Simulation summary

## gaseous ZrF4(NHMe2), name: (dimethylamine)tetrafluorozirconium
G0W0@ωB97X-D3(BJ)//ωB97X-D3(BJ) results
remark: not checked against measurements
ionisation energy of occupied level 1, counted from the highest, degenerate levels grouped: 11.6 eV
ionisation energy of occupied level 2, counted from the highest, degenerate levels grouped: 13.9 eV
ionisation energy of occupied level 3, counted from the highest, degenerate levels grouped: 14.2 eV
ionisation energy of occupied level 4, counted from the highest, degenerate levels grouped: 14.2 eV
ionisation energy of occupied level 5, counted from the highest, degenerate levels grouped: 14.4 eV
ionisation energy of occupied level 6, counted from the highest, degenerate levels grouped: 14.7 eV

## gaseous FeCl2(CO)4, name: tetracarbonyldichloroiron
G0W0@ωB97X-D3(BJ)//ωB97X-D3(BJ) results
remark: not checked against measurements
ionisation energy of occupied level 1, counted from the highest, degenerate levels grouped: 9.5 eV
ionisation energy of occupied level 2, counted from the highest, degenerate levels grouped: 10.6 eV
ionisation energy of occupied level 3, counted from the highest, degenerate levels grouped: 10.7 eV
ionisation energy of occupied level 4, counted from the highest, degenerate levels grouped: 11.4 eV
ionisation energy of occupied level 5, counted from the highest, degenerate levels grouped: 11.4 eV
ionisation energy of occupied level 6, counted from the highest, degenerate levels grouped: 12.1 eV

## gaseous InCl2(iPr-amd), name: dichloro(N,N'-diisopropylacetamidinato)indium
G0W0@ωB97X-D3(BJ)//ωB97X-D3(BJ) results
ionisation energy of occupied level 1, counted from the highest, degenerate levels grouped: 8.6 eV

## gaseous Y(EtCp)3, name: tris(ethylcyclopentadienyl)yttrium
G0W0@ωB97X-D3(BJ)//ωB97X-D3(BJ) results
remark: not checked against measurements
ionisation energy of occupied level 1, counted from the highest, degenerate levels grouped: 7.0 eV
ionisation energy of occupied level 2, counted from the highest, degenerate levels grouped: 8.2 eV
ionisation energy of occupied level 3, counted from the highest, degenerate levels grouped: 8.7 eV
ionisation energy of occupied level 4, counted from the highest, degenerate levels grouped: 11.9 eV
ionisation energy of occupied level 5, counted from the highest, degenerate levels grouped: 12.1 eV
ionisation energy of occupied level 6, counted from the highest, degenerate levels grouped: 12.7 eV

## gaseous Nb(OMe), name: methoxoniobium
G0W0@ωB97X-D3(BJ)//ωB97X-D3(BJ) results
remark: not checked against measurements
ionisation energy of occupied level 1, counted from the highest, degenerate levels grouped: 6.7 eV
ionisation energy of occupied level 2, counted from the highest, degenerate levels grouped: 6.9 eV
ionisation energy of occupied level 3, counted from the highest, degenerate levels grouped: 7.1 eV
ionisation energy of occupied level 4, counted from the highest, degenerate levels grouped: 10.7 eV
ionisation energy of occupied level 5, counted from the highest, degenerate levels grouped: 11.0 eV
ionisation energy of occupied level 6, counted from the highest, degenerate levels grouped: 14.8 eV

## gaseous NiCl2(NHMe2), name: dichloro(dimethylamine)nickel
G0W0@ωB97X-D3(BJ)//ωB97X-D3(BJ) results
remark: not checked against measurements
ionisation energy of occupied level 1, counted from the highest, degenerate levels grouped: 10.1 eV
ionisation energy of occupied level 2, counted from the highest, degenerate levels grouped: 10.2 eV
ionisation energy of occupied level 3, counted from the highest, degenerate levels grouped: 10.5 eV
ionisation energy of occupied level 4, counted from the highest, degenerate levels grouped: 10.7 eV
ionisation energy of occupied level 5, counted from the highest, degenerate levels grouped: 10.9 eV
ionisation energy of occupied level 6, counted from the highest, degenerate levels grouped: 11.1 eV

## gaseous CuO, name: copper monoxide
G0W0@ωB97X-D3(BJ)//ωB97X-D3(BJ) results
remark: not checked against measurements
ionisation energy of occupied level 1, counted from the highest, degenerate levels grouped: 9.3 eV
ionisation energy of occupied level 2, counted from the highest, degenerate levels grouped: 9.5 eV
ionisation energy of occupied level 3, counted from the highest, degenerate levels grouped: 9.9 eV
ionisation energy of occupied level 4, counted from the highest, degenerate levels grouped: 10.0 eV
ionisation energy of occupied level 5, counted from the highest, degenerate levels grouped: 10.8 eV
ionisation energy of occupied level 6, counted from the highest, degenerate levels grouped: 11.2 eV

## gaseous GaMe(OH)2, name: dihydroxo(methyl)gallium
G0W0@ωB97X-D3(BJ)//ωB97X-D3(BJ) results
ionisation energy of occupied level 1, counted from the highest, degenerate levels grouped: 11.2 eV

## gaseous ZrH(vinyl)3, name: hydridotrivinylzirconium
G0W0@ωB97X-D3(BJ)//ωB97X-D3(BJ) results
remark: not checked against measurements
ionisation energy of occupied level 1, counted from the highest, degenerate levels grouped: 9.4 eV
ionisation energy of occupied level 2, counted from the highest, degenerate levels grouped: 9.6 eV
ionisation energy of occupied level 3, counted from the highest, degenerate levels grouped: 9.7 eV
ionisation energy of occupied level 4, counted from the highest, degenerate levels grouped: 10.1 eV
ionisation energy of occupied level 5, counted from the highest, degenerate levels grouped: 10.9 eV
ionisation energy of occupied level 6, counted from the highest, degenerate levels grouped: 14.0 eV

## gaseous In(tBu)2, name: bis(tert-butyl)indium
G0W0@ωB97X-D3(BJ)//ωB97X-D3(BJ) results
remark: not checked against measurements
ionisation energy of occupied level 1, counted from the highest, degenerate levels grouped: 6.5 eV
ionisation energy of occupied level 2, counted from the highest, degenerate levels grouped: 7.5 eV
ionisation energy of occupied level 3, counted from the highest, degenerate levels grouped: 8.1 eV
ionisation energy of occupied level 4, counted from the highest, degenerate levels grouped: 10.5 eV
ionisation energy of occupied level 5, counted from the highest, degenerate levels grouped: 11.2 eV
ionisation energy of occupied level 6, counted from the highest, degenerate levels grouped: 11.6 eV

## gaseous Ga(vinyl), name: vinylgallium
G0W0@ωB97X-D3(BJ)//ωB97X-D3(BJ) results
ionisation energy of occupied level 1, counted from the highest, degenerate levels grouped: 8.1 eV

## gaseous BCl(NEtMe), name: chloro(ethylmethylamido)boron
G0W0@ωB97X-D3(BJ)//ωB97X-D3(BJ) results
remark: not checked against measurements
ionisation energy of occupied level 1, counted from the highest, degenerate levels grouped: 8.1 eV
ionisation energy of occupied level 2, counted from the highest, degenerate levels grouped: 9.9 eV
ionisation energy of occupied level 3, counted from the highest, degenerate levels grouped: 11.8 eV
ionisation energy of occupied level 4, counted from the highest, degenerate levels grouped: 12.2 eV
ionisation energy of occupied level 5, counted from the highest, degenerate levels grouped: 12.4 eV
ionisation energy of occupied level 6, counted from the highest, degenerate levels grouped: 12.9 eV

## gaseous Zr(CH2Ph)Cl3, name: (benzyl)trichlorozirconium
G0W0@ωB97X-D3(BJ)//ωB97X-D3(BJ) results
remark: not checked against measurements
ionisation energy of occupied level 1, counted from the highest, degenerate levels grouped: 8.6 eV
ionisation energy of occupied level 2, counted from the highest, degenerate levels grouped: 10.0 eV
ionisation energy of occupied level 3, counted from the highest, degenerate levels grouped: 10.7 eV
ionisation energy of occupied level 4, counted from the highest, degenerate levels grouped: 11.2 eV
ionisation energy of occupied level 5, counted from the highest, degenerate levels grouped: 11.5 eV
ionisation energy of occupied level 6, counted from the highest, degenerate levels grouped: 11.7 eV

## gaseous Ti(SiH3)Cl3, name: trichloro(silyl)titanium
G0W0@ωB97X-D3(BJ)//ωB97X-D3(BJ) results
remark: not checked against measurements
ionisation energy of occupied level 1, counted from the highest, degenerate levels grouped: 9.8 eV
ionisation energy of occupied level 2, counted from the highest, degenerate levels grouped: 11.9 eV
ionisation energy of occupied level 3, counted from the highest, degenerate levels grouped: 12.3 eV
ionisation energy of occupied level 4, counted from the highest, degenerate levels grouped: 12.7 eV
ionisation energy of occupied level 5, counted from the highest, degenerate levels grouped: 13.1 eV
ionisation energy of occupied level 6, counted from the highest, degenerate levels grouped: 13.3 eV

## gaseous InMe2(iBu), name: isobutyldimethylindium
G0W0@ωB97X-D3(BJ)//ωB97X-D3(BJ) results
ionisation energy of occupied level 1, counted from the highest, degenerate levels grouped: 8.8 eV

## gaseous InF3(thf), name: trifluoro(tetrahydrofuran)indium
G0W0@ωB97X-D3(BJ)//ωB97X-D3(BJ) results
ionisation energy of occupied level 1, counted from the highest, degenerate levels grouped: 11.9 eV

## gaseous Ru(allyl)Cl(CO)3, name: (allyl)tricarbonylchlororuthenium
G0W0@ωB97X-D3(BJ)//ωB97X-D3(BJ) results
remark: not checked against measurements
ionisation energy of occupied level 1, counted from the highest, degenerate levels grouped: 9.4 eV
ionisation energy of occupied level 2, counted from the highest, degenerate levels grouped: 9.8 eV
ionisation energy of occupied level 3, counted from the highest, degenerate levels grouped: 9.9 eV
ionisation energy of occupied level 4, counted from the highest, degenerate levels grouped: 10.5 eV
ionisation energy of occupied level 5, counted from the highest, degenerate levels grouped: 10.8 eV
ionisation energy of occupied level 6, counted from the highest, degenerate levels grouped: 11.1 eV

## gaseous Ge(OH)(dmap), name: (1-dimethylamino-2-propoxo)(hydroxo)germanium
G0W0@ωB97X-D3(BJ)//ωB97X-D3(BJ) results
ionisation energy of occupied level 1, counted from the highest, degenerate levels grouped: 8.4 eV
ionisation energy of occupied level 2, counted from the highest, degenerate levels grouped: 9.6 eV
ionisation energy of occupied level 3, counted from the highest, degenerate levels grouped: 10.1 eV
ionisation energy of occupied level 4, counted from the highest, degenerate levels grouped: 10.7 eV
ionisation energy of occupied level 5, counted from the highest, degenerate levels grouped: 11.3 eV
ionisation energy of occupied level 6, counted from the highest, degenerate levels grouped: 12.7 eV

## gaseous SnBr, name: tin monobromide
G0W0@ωB97X-D3(BJ)//ωB97X-D3(BJ) results
remark: not checked against measurements
ionisation energy of occupied level 1, counted from the highest, degenerate levels grouped: 7.1 eV
ionisation energy of occupied level 2, counted from the highest, degenerate levels grouped: 10.4 eV
ionisation energy of occupied level 3, counted from the highest, degenerate levels grouped: 10.7 eV
ionisation energy of occupied level 4, counted from the highest, degenerate levels grouped: 10.8 eV
ionisation energy of occupied level 5, counted from the highest, degenerate levels grouped: 14.4 eV
ionisation energy of occupied level 6, counted from the highest, degenerate levels grouped: 15.1 eV

## gaseous FeCl2(CO)2, name: dicarbonyldichloroiron
G0W0@ωB97X-D3(BJ)//ωB97X-D3(BJ) results
remark: not checked against measurements
ionisation energy of occupied level 1, counted from the highest, degenerate levels grouped: 9.2 eV
ionisation energy of occupied level 2, counted from the highest, degenerate levels grouped: 10.4 eV
ionisation energy of occupied level 3, counted from the highest, degenerate levels grouped: 10.7 eV
ionisation energy of occupied level 4, counted from the highest, degenerate levels grouped: 10.9 eV
ionisation energy of occupied level 5, counted from the highest, degenerate levels grouped: 11.1 eV
ionisation energy of occupied level 6, counted from the highest, degenerate levels grouped: 11.1 eV

## gaseous WHCl4, name: tetrachlorohydridotungsten
G0W0@ωB97X-D3(BJ)//ωB97X-D3(BJ) results
remark: not checked against measurements
ionisation energy of occupied level 1, counted from the highest, degenerate levels grouped: 8.4 eV
ionisation energy of occupied level 2, counted from the highest, degenerate levels grouped: 11.0 eV
ionisation energy of occupied level 3, counted from the highest, degenerate levels grouped: 11.3 eV
ionisation energy of occupied level 4, counted from the highest, degenerate levels grouped: 11.7 eV
ionisation energy of occupied level 5, counted from the highest, degenerate levels grouped: 12.0 eV
ionisation energy of occupied level 6, counted from the highest, degenerate levels grouped: 12.8 eV

## gaseous GaBr3(NHMe2), name: tribromo(dimethylamine)gallium
G0W0@ωB97X-D3(BJ)//ωB97X-D3(BJ) results
ionisation energy of occupied level 1, counted from the highest, degenerate levels grouped: 10.1 eV

## gaseous CoCp(CO)2, name: dicarbonyl(cyclopentadienyl)cobalt
G0W0@ωB97X-D3(BJ)//ωB97X-D3(BJ) results
remark: not checked against measurements
ionisation energy of occupied level 1, counted from the highest, degenerate levels grouped: 7.4 eV
ionisation energy of occupied level 2, counted from the highest, degenerate levels grouped: 7.7 eV
ionisation energy of occupied level 3, counted from the highest, degenerate levels grouped: 8.3 eV
ionisation energy of occupied level 4, counted from the highest, degenerate levels grouped: 9.5 eV
ionisation energy of occupied level 5, counted from the highest, degenerate levels grouped: 9.8 eV
ionisation energy of occupied level 6, counted from the highest, degenerate levels grouped: 9.8 eV

## gaseous Ta(SH)4, name: tetrakis(sulfanyl)tantalum
G0W0@ωB97X-D3(BJ)//ωB97X-D3(BJ) results
remark: not checked against measurements
ionisation energy of occupied level 1, counted from the highest, degenerate levels grouped: 7.3 eV
ionisation energy of occupied level 2, counted from the highest, degenerate levels grouped: 9.5 eV
ionisation energy of occupied level 3, counted from the highest, degenerate levels grouped: 10.2 eV
ionisation energy of occupied level 4, counted from the highest, degenerate levels grouped: 10.5 eV
ionisation energy of occupied level 5, counted from the highest, degenerate levels grouped: 11.1 eV
ionisation energy of occupied level 6, counted from the highest, degenerate levels grouped: 11.1 eV

## gaseous InH2(NHtBu), name: (tert-butylamido)dihydridoindium
G0W0@ωB97X-D3(BJ)//ωB97X-D3(BJ) results
ionisation energy of occupied level 1, counted from the highest, degenerate levels grouped: 8.4 eV

## gaseous BCl2(OPh), name: dichloro(phenoxy)borane
G0W0@ωB97X-D3(BJ)//ωB97X-D3(BJ) results
ionisation energy of occupied level 1, counted from the highest, degenerate levels grouped: 9.3 eV
ionisation energy of occupied level 2, counted from the highest, degenerate levels grouped: 9.7 eV
ionisation energy of occupied level 3, counted from the highest, degenerate levels grouped: 11.7 eV
ionisation energy of occupied level 4, counted from the highest, degenerate levels grouped: 12.0 eV
ionisation energy of occupied level 5, counted from the highest, degenerate levels grouped: 12.1 eV
ionisation energy of occupied level 6, counted from the highest, degenerate levels grouped: 12.6 eV

## gaseous Co(CO)2(NO)(OH2), name: aquadicarbonyl(nitrosyl)cobalt
G0W0@ωB97X-D3(BJ)//ωB97X-D3(BJ) results
remark: not checked against measurements; spin-contaminated
ionisation energy of occupied level 1, counted from the highest, degenerate levels grouped: 7.7 eV
ionisation energy of occupied level 2, counted from the highest, degenerate levels grouped: 7.8 eV
ionisation energy of occupied level 3, counted from the highest, degenerate levels grouped: 8.3 eV
ionisation energy of occupied level 4, counted from the highest, degenerate levels grouped: 8.5 eV
ionisation energy of occupied level 5, counted from the highest, degenerate levels grouped: 8.7 eV
ionisation energy of occupied level 6, counted from the highest, degenerate levels grouped: 9.1 eV

## gaseous WOF2, name: difluorooxotungsten
G0W0@ωB97X-D3(BJ)//ωB97X-D3(BJ) results
remark: not checked against measurements
ionisation energy of occupied level 1, counted from the highest, degenerate levels grouped: 9.0 eV
ionisation energy of occupied level 2, counted from the highest, degenerate levels grouped: 13.6 eV
ionisation energy of occupied level 3, counted from the highest, degenerate levels grouped: 14.0 eV
ionisation energy of occupied level 4, counted from the highest, degenerate levels grouped: 14.2 eV
ionisation energy of occupied level 5, counted from the highest, degenerate levels grouped: 16.3 eV
ionisation energy of occupied level 6, counted from the highest, degenerate levels grouped: 16.7 eV

## gaseous AlH2(NMe3), name: dihydrido(trimethylamine)aluminium
G0W0@ωB97X-D3(BJ)//ωB97X-D3(BJ) results
remark: not checked against measurements
ionisation energy of occupied level 1, counted from the highest, degenerate levels grouped: 6.4 eV
ionisation energy of occupied level 2, counted from the highest, degenerate levels grouped: 9.9 eV
ionisation energy of occupied level 3, counted from the highest, degenerate levels grouped: 10.1 eV
ionisation energy of occupied level 4, counted from the highest, degenerate levels grouped: 10.9 eV
ionisation energy of occupied level 5, counted from the highest, degenerate levels grouped: 11.1 eV
ionisation energy of occupied level 6, counted from the highest, degenerate levels grouped: 12.8 eV

## gaseous ZnMe(vinyl), name: methyl(vinyl)zinc
G0W0@ωB97X-D3(BJ)//ωB97X-D3(BJ) results
ionisation energy of occupied level 1, counted from the highest, degenerate levels grouped: 9.7 eV

## gaseous OAc, name: the neutral radical of the acetato ligand
G0W0@ωB97X-D3(BJ)//ωB97X-D3(BJ) results
remark: not checked against measurements
ionisation energy of occupied level 1, counted from the highest, degenerate levels grouped: 11.4 eV
ionisation energy of occupied level 2, counted from the highest, degenerate levels grouped: 11.9 eV
ionisation energy of occupied level 3, counted from the highest, degenerate levels grouped: 12.5 eV
ionisation energy of occupied level 4, counted from the highest, degenerate levels grouped: 13.0 eV
ionisation energy of occupied level 5, counted from the highest, degenerate levels grouped: 14.8 eV
ionisation energy of occupied level 6, counted from the highest, degenerate levels grouped: 15.3 eV

## gaseous GaCl(NH3), name: amminechlorogallium
G0W0@ωB97X-D3(BJ)//ωB97X-D3(BJ) results
ionisation energy of occupied level 1, counted from the highest, degenerate levels grouped: 8.7 eV